Simulation summary

Calculations on the cesium–tantalum neutral-atom pair in isolation (lowest-energy state found, classical scattering from the repulsive branch, Ta incident on Cs at rest, as a function of laboratory energy) with scalar-relativistic r2SCAN (remark: not checked against measurements) yield a stopping cross section due to elastic nuclear collisions at 236 eV of 686 eV Å², a stopping cross section due to elastic nuclear collisions at 708 eV of 1310 eV Å², a stopping cross section due to elastic nuclear collisions at 2361 eV of 2480 eV Å² and a stopping cross section due to elastic nuclear collisions at 7084 eV of 4170 eV Å².

With scalar-relativistic r2SCAN, we obtain for the krypton–silver neutral-atom pair in isolation (lowest-energy state found, classical scattering from the repulsive branch, Kr incident on Ag at rest, as a function of laboratory energy) (remark: not checked against measurements) a stopping cross section due to elastic nuclear collisions at 178 eV of 415 eV Å², a stopping cross section due to elastic nuclear collisions at 533 eV of 798 eV Å², a stopping cross section due to elastic nuclear collisions at 1777 eV of 1500 eV Å² and a stopping cross section due to elastic nuclear collisions at 5331 eV of 2340 eV Å².

Calculations on the aluminum–argon neutral-atom pair in isolation (lowest-energy state found, classical scattering from the repulsive branch, Ar incident on Al at rest, as a function of laboratory energy) with scalar-relativistic r2SCAN (remark: not checked against measurements) yield a stopping cross section due to elastic nuclear collisions at 248 eV of 392 eV Å², a stopping cross section due to elastic nuclear collisions at 744 eV of 599 eV Å², a stopping cross section due to elastic nuclear collisions at 2481 eV of 879 eV Å² and a stopping cross section due to elastic nuclear collisions at 7442 eV of 1090 eV Å².

Calculations on the nickel–bromine neutral-atom pair in isolation (lowest-energy state found, classical scattering from the repulsive branch, Ni incident on Br at rest, as a function of laboratory energy) with scalar-relativistic r2SCAN (remark: not checked against measurements) yield a stopping cross section due to elastic nuclear collisions at 173 eV of 307 eV Å², a stopping cross section due to elastic nuclear collisions at 520 eV of 590 eV Å², a stopping cross section due to elastic nuclear collisions at 1735 eV of 1100 eV Å² and a stopping cross section due to elastic nuclear collisions at 5204 eV of 1680 eV Å².

Calculations on the technetium–bismuth neutral-atom pair in isolation (lowest-energy state found, classical scattering from the repulsive branch, Bi incident on Tc at rest, as a function of laboratory energy) with scalar-relativistic r2SCAN (remark: not checked against measurements) yield a stopping cross section due to elastic nuclear collisions at 313 eV of 796 eV Å², a stopping cross section due to elastic nuclear collisions at 940 eV of 1530 eV Å², a stopping cross section due to elastic nuclear collisions at 3134 eV of 2910 eV Å² and a stopping cross section due to elastic nuclear collisions at 9403 eV of 4880 eV Å².

With scalar-relativistic r2SCAN, we obtain for the magnesium–bismuth neutral-atom pair in isolation (lowest-energy state found, classical scattering from the repulsive branch, Mg incident on Bi at rest, as a function of laboratory energy) (remark: not checked against measurements) a stopping cross section due to elastic nuclear collisions at 112 eV of 86.9 eV Å², a stopping cross section due to elastic nuclear collisions at 335 eV of 158 eV Å², a stopping cross section due to elastic nuclear collisions at 1116 eV of 271 eV Å² and a stopping cross section due to elastic nuclear collisions at 3349 eV of 403 eV Å².

With scalar-relativistic r2SCAN, we obtain for an isolated pair of neutral C and Sb atoms (lowest electronic state found, classical scattering by the repulsive part of the potential, C striking Sb at rest, by laboratory energy) (remark: not checked against measurements) a stopping cross section due to elastic nuclear collisions at 110 eV of 51.5 eV Å², a stopping cross section due to elastic nuclear collisions at 330 eV of 87.4 eV Å², a stopping cross section due to elastic nuclear collisions at 1099 eV of 139 eV Å² and a stopping cross section due to elastic nuclear collisions at 3296 eV of 181 eV Å².

Calculations on an isolated pair of neutral O and F atoms (lowest electronic state found, classical scattering by the repulsive part of the potential, F striking O at rest, by laboratory energy) with scalar-relativistic r2SCAN (remark: not checked against measurements; the basis may hold a barely bound electron too tightly) yield a stopping cross section due to elastic nuclear collisions at 219 eV of 144 eV Å², a stopping cross section due to elastic nuclear collisions at 656 eV of 244 eV Å², a stopping cross section due to elastic nuclear collisions at 2187 eV of 351 eV Å² and a stopping cross section due to elastic nuclear collisions at 6562 eV of 370 eV Å².

With scalar-relativistic r2SCAN, we obtain for the niobium–molybdenum neutral-atom pair in isolation (lowest-energy state found, classical scattering from the repulsive branch, Nb incident on Mo at rest, as a function of laboratory energy) (remark: not checked against measurements) a stopping cross section due to elastic nuclear collisions at 197 eV of 430 eV Å², a stopping cross section due to elastic nuclear collisions at 590 eV of 877 eV Å², a stopping cross section due to elastic nuclear collisions at 1968 eV of 1700 eV Å² and a stopping cross section due to elastic nuclear collisions at 5905 eV of 2670 eV Å².

With scalar-relativistic r2SCAN, we obtain for the zinc–molybdenum neutral-atom pair in isolation (lowest-energy state found, classical scattering from the repulsive branch, Zn incident on Mo at rest, as a function of laboratory energy) (remark: not checked against measurements) a stopping cross section due to elastic nuclear collisions at 168 eV of 335 eV Å², a stopping cross section due to elastic nuclear collisions at 504 eV of 620 eV Å², a stopping cross section due to elastic nuclear collisions at 1681 eV of 1140 eV Å² and a stopping cross section due to elastic nuclear collisions at 5044 eV of 1860 eV Å².

Calculations on the helium–chromium neutral-atom pair in isolation (lowest-energy state found, classical scattering from the repulsive branch, He incident on Cr at rest, as a function of laboratory energy) with scalar-relativistic r2SCAN (remark: not checked against measurements) yield a stopping cross section due to elastic nuclear collisions at 108 eV of 17.6 eV Å², a stopping cross section due to elastic nuclear collisions at 323 eV of 24.5 eV Å², a stopping cross section due to elastic nuclear collisions at 1077 eV of 31.4 eV Å² and a stopping cross section due to elastic nuclear collisions at 3231 eV of 31.0 eV Å².

Calculations on the boron–rhodium neutral-atom pair in isolation (lowest-energy state found, classical scattering from the repulsive branch, B incident on Rh at rest, as a function of laboratory energy) with scalar-relativistic r2SCAN (remark: not checked against measurements) yield a stopping cross section due to elastic nuclear collisions at 111 eV of 42.8 eV Å², a stopping cross section due to elastic nuclear collisions at 332 eV of 76.5 eV Å², a stopping cross section due to elastic nuclear collisions at 1105 eV of 118 eV Å² and a stopping cross section due to elastic nuclear collisions at 3315 eV of 153 eV Å².

With scalar-relativistic r2SCAN, we obtain for the calcium–zirconium neutral-atom pair in isolation (lowest-energy state found, classical scattering from the repulsive branch, Ca incident on Zr at rest, as a function of laboratory energy) (remark: not checked against measurements) a stopping cross section due to elastic nuclear collisions at 144 eV of 254 eV Å², a stopping cross section due to elastic nuclear collisions at 432 eV of 460 eV Å², a stopping cross section due to elastic nuclear collisions at 1439 eV of 786 eV Å² and a stopping cross section due to elastic nuclear collisions at 4318 eV of 1140 eV Å².

Calculations on the oxygen–xenon neutral-atom pair in isolation (lowest-energy state found, classical scattering from the repulsive branch, O incident on Xe at rest, as a function of laboratory energy) with scalar-relativistic r2SCAN (remark: not checked against measurements) yield a stopping cross section due to elastic nuclear collisions at 112 eV of 69.3 eV Å², a stopping cross section due to elastic nuclear collisions at 337 eV of 126 eV Å², a stopping cross section due to elastic nuclear collisions at 1122 eV of 202 eV Å² and a stopping cross section due to elastic nuclear collisions at 3366 eV of 277 eV Å².

With scalar-relativistic r2SCAN, we obtain for the fluorine–osmium neutral-atom pair in isolation (lowest-energy state found, classical scattering from the repulsive branch, F incident on Os at rest, as a function of laboratory energy) (remark: not checked against measurements) a stopping cross section due to elastic nuclear collisions at 110 eV of 53.5 eV Å², a stopping cross section due to elastic nuclear collisions at 330 eV of 100 eV Å², a stopping cross section due to elastic nuclear collisions at 1100 eV of 180 eV Å² and a stopping cross section due to elastic nuclear collisions at 3300 eV of 267 eV Å².

With scalar-relativistic r2SCAN, we obtain for an isolated pair of neutral Ni and Kr atoms (lowest electronic state found, classical scattering by the repulsive part of the potential, Ni striking Kr at rest, by laboratory energy) (remark: not checked against measurements) a stopping cross section due to elastic nuclear collisions at 170 eV of 303 eV Å², a stopping cross section due to elastic nuclear collisions at 510 eV of 579 eV Å², a stopping cross section due to elastic nuclear collisions at 1700 eV of 1090 eV Å² and a stopping cross section due to elastic nuclear collisions at 5101 eV of 1670 eV Å².

Calculations on the lutetium–iridium neutral-atom pair in isolation (lowest-energy state found, classical scattering from the repulsive branch, Ir incident on Lu at rest, as a function of laboratory energy) with scalar-relativistic r2SCAN (remark: not checked against measurements) yield a stopping cross section due to elastic nuclear collisions at 210 eV of 522 eV Å², a stopping cross section due to elastic nuclear collisions at 630 eV of 1080 eV Å², a stopping cross section due to elastic nuclear collisions at 2099 eV of 2220 eV Å² and a stopping cross section due to elastic nuclear collisions at 6296 eV of 3970 eV Å².

Calculations on the phosphorus–manganese neutral-atom pair in isolation (lowest-energy state found, classical scattering from the repulsive branch, P incident on Mn at rest, as a function of laboratory energy) with scalar-relativistic r2SCAN (remark: not checked against measurements) yield a stopping cross section due to elastic nuclear collisions at 156 eV of 215 eV Å², a stopping cross section due to elastic nuclear collisions at 469 eV of 388 eV Å², a stopping cross section due to elastic nuclear collisions at 1564 eV of 627 eV Å² and a stopping cross section due to elastic nuclear collisions at 4691 eV of 855 eV Å².

Calculations on the magnesium–xenon neutral-atom pair in isolation (lowest-energy state found, classical scattering from the repulsive branch, Xe incident on Mg at rest, as a function of laboratory energy) with scalar-relativistic r2SCAN (remark: not checked against measurements) yield a stopping cross section due to elastic nuclear collisions at 640 eV of 715 eV Å², a stopping cross section due to elastic nuclear collisions at 1921 eV of 1210 eV Å², a stopping cross section due to elastic nuclear collisions at 6402 eV of 2010 eV Å² and a stopping cross section due to elastic nuclear collisions at 19206 eV of 2810 eV Å².

With scalar-relativistic r2SCAN, we obtain for an isolated pair of neutral Fe and Ir atoms (lowest electronic state found, classical scattering by the repulsive part of the potential, Fe striking Ir at rest, by laboratory energy) (remark: not checked against measurements) a stopping cross section due to elastic nuclear collisions at 129 eV of 180 eV Å², a stopping cross section due to elastic nuclear collisions at 387 eV of 360 eV Å², a stopping cross section due to elastic nuclear collisions at 1291 eV of 705 eV Å² and a stopping cross section due to elastic nuclear collisions at 3872 eV of 1180 eV Å².

With scalar-relativistic r2SCAN, we obtain for the strontium–cadmium neutral-atom pair in isolation (lowest-energy state found, classical scattering from the repulsive branch, Sr incident on Cd at rest, as a function of laboratory energy) (remark: not checked against measurements) a stopping cross section due to elastic nuclear collisions at 178 eV of 442 eV Å², a stopping cross section due to elastic nuclear collisions at 534 eV of 829 eV Å², a stopping cross section due to elastic nuclear collisions at 1779 eV of 1570 eV Å² and a stopping cross section due to elastic nuclear collisions at 5338 eV of 2470 eV Å².

With scalar-relativistic r2SCAN, we obtain for the aluminum–scandium neutral-atom pair in isolation (lowest-energy state found, classical scattering from the repulsive branch, Sc incident on Al at rest, as a function of laboratory energy) (remark: not checked against measurements) a stopping cross section due to elastic nuclear collisions at 267 eV of 405 eV Å², a stopping cross section due to elastic nuclear collisions at 800 eV of 656 eV Å², a stopping cross section due to elastic nuclear collisions at 2666 eV of 950 eV Å² and a stopping cross section due to elastic nuclear collisions at 7999 eV of 1250 eV Å².

Calculations on the cobalt–zirconium neutral-atom pair in isolation (lowest-energy state found, classical scattering from the repulsive branch, Zr incident on Co at rest, as a function of laboratory energy) with scalar-relativistic r2SCAN (remark: not checked against measurements) yield a stopping cross section due to elastic nuclear collisions at 255 eV of 430 eV Å², a stopping cross section due to elastic nuclear collisions at 764 eV of 847 eV Å², a stopping cross section due to elastic nuclear collisions at 2548 eV of 1640 eV Å² and a stopping cross section due to elastic nuclear collisions at 7644 eV of 2590 eV Å².

Calculations on an isolated pair of neutral Ge and Rb atoms (lowest electronic state found, classical scattering by the repulsive part of the potential, Ge striking Rb at rest, by laboratory energy) with scalar-relativistic r2SCAN (remark: not checked against measurements) yield a stopping cross section due to elastic nuclear collisions at 185 eV of 405 eV Å², a stopping cross section due to elastic nuclear collisions at 555 eV of 725 eV Å², a stopping cross section due to elastic nuclear collisions at 1850 eV of 1310 eV Å² and a stopping cross section due to elastic nuclear collisions at 5549 eV of 2060 eV Å².

Calculations on the iron–strontium neutral-atom pair in isolation (lowest-energy state found, classical scattering from the repulsive branch, Fe incident on Sr at rest, as a function of laboratory energy) with scalar-relativistic r2SCAN (remark: not checked against measurements) yield a stopping cross section due to elastic nuclear collisions at 164 eV of 285 eV Å², a stopping cross section due to elastic nuclear collisions at 491 eV of 549 eV Å², a stopping cross section due to elastic nuclear collisions at 1637 eV of 1030 eV Å² and a stopping cross section due to elastic nuclear collisions at 4912 eV of 1580 eV Å².

With scalar-relativistic r2SCAN, we obtain for the strontium–tellurium neutral-atom pair in isolation (lowest-energy state found, classical scattering from the repulsive branch, Te incident on Sr at rest, as a function of laboratory energy) (remark: not checked against measurements) a stopping cross section due to elastic nuclear collisions at 246 eV of 678 eV Å², a stopping cross section due to elastic nuclear collisions at 737 eV of 1230 eV Å², a stopping cross section due to elastic nuclear collisions at 2456 eV of 2220 eV Å² and a stopping cross section due to elastic nuclear collisions at 7369 eV of 3520 eV Å².

Calculations on the carbon–sodium neutral-atom pair in isolation (lowest-energy state found, classical scattering from the repulsive branch, Na incident on C at rest, as a function of laboratory energy) with scalar-relativistic r2SCAN (remark: not checked against measurements) yield a stopping cross section due to elastic nuclear collisions at 291 eV of 200 eV Å², a stopping cross section due to elastic nuclear collisions at 874 eV of 305 eV Å², a stopping cross section due to elastic nuclear collisions at 2914 eV of 412 eV Å² and a stopping cross section due to elastic nuclear collisions at 8742 eV of 416 eV Å².

Calculations on an isolated pair of neutral Ne and Cl atoms (lowest electronic state found, classical scattering by the repulsive part of the potential, Ne striking Cl at rest, by laboratory energy) with scalar-relativistic r2SCAN (remark: not checked against measurements) yield a stopping cross section due to elastic nuclear collisions at 157 eV of 168 eV Å², a stopping cross section due to elastic nuclear collisions at 471 eV of 286 eV Å², a stopping cross section due to elastic nuclear collisions at 1569 eV of 436 eV Å² and a stopping cross section due to elastic nuclear collisions at 4708 eV of 518 eV Å².

With scalar-relativistic r2SCAN, we obtain for the magnesium–rhenium neutral-atom pair in isolation (lowest-energy state found, classical scattering from the repulsive branch, Mg incident on Re at rest, as a function of laboratory energy) (remark: not checked against measurements) a stopping cross section due to elastic nuclear collisions at 113 eV of 88.2 eV Å², a stopping cross section due to elastic nuclear collisions at 339 eV of 158 eV Å², a stopping cross section due to elastic nuclear collisions at 1131 eV of 268 eV Å² and a stopping cross section due to elastic nuclear collisions at 3392 eV of 406 eV Å².

Calculations on the palladium–cadmium neutral-atom pair in isolation (lowest-energy state found, classical scattering from the repulsive branch, Cd incident on Pd at rest, as a function of laboratory energy) with scalar-relativistic r2SCAN (remark: not checked against measurements) yield a stopping cross section due to elastic nuclear collisions at 206 eV of 539 eV Å², a stopping cross section due to elastic nuclear collisions at 617 eV of 1040 eV Å², a stopping cross section due to elastic nuclear collisions at 2056 eV of 1930 eV Å² and a stopping cross section due to elastic nuclear collisions at 6169 eV of 3210 eV Å².

Calculations on the gold–thallium neutral-atom pair in isolation (lowest-energy state found, classical scattering from the repulsive branch, Au incident on Tl at rest, as a function of laboratory energy) with scalar-relativistic r2SCAN (remark: not checked against measurements) yield a stopping cross section due to elastic nuclear collisions at 196 eV of 607 eV Å², a stopping cross section due to elastic nuclear collisions at 589 eV of 1210 eV Å², a stopping cross section due to elastic nuclear collisions at 1964 eV of 2370 eV Å² and a stopping cross section due to elastic nuclear collisions at 5891 eV of 4110 eV Å².

With scalar-relativistic r2SCAN, we obtain for the sulfur–chlorine neutral-atom pair in isolation (lowest-energy state found, classical scattering from the repulsive branch, Cl incident on S at rest, as a function of laboratory energy) (remark: not checked against measurements) a stopping cross section due to elastic nuclear collisions at 211 eV of 342 eV Å², a stopping cross section due to elastic nuclear collisions at 632 eV of 581 eV Å², a stopping cross section due to elastic nuclear collisions at 2106 eV of 840 eV Å² and a stopping cross section due to elastic nuclear collisions at 6317 eV of 1080 eV Å².